## monoclinic MnPt2CoB2 in Cm, no. 8
PBEsol results
net magnetic moment μ: 0.7 Bohr magnetons per atom